## orthorhombic LiNbS3 [Amm2]
PBEsol results
formation energy: -0.82 eV/atom

## triclinic Na2HgBr2I2 [P1]
TM results
remark: doubtful: it includes the strain energy of another functional's geometry
formation energy: -1.07 eV/atom

## WMo2Pt [Ama2]
HSE06 results
remark: doubtful: it includes the strain energy of another functional's geometry
formation energy: -0.03 eV/atom

## hexagonal Ti2In [P63/mmc]
PBEsol results
formation energy: -0.16 eV/atom

## hexagonal Ti2VC2Si [P-6m2]
PBEsol results
formation energy: -0.83 eV/atom

## orthorhombic InB3PSb3 [Pmm2]
PBEsol results
formation energy: 0.26 eV/atom

## tetragonal LiLuOS [P4/nmm]
r2SCAN results
formation energy: -2.67 eV/atom

## TiS3 [P21/m]
LDA results
remark: doubtful: it includes the strain energy of another functional's geometry
formation energy: -1.19 eV/atom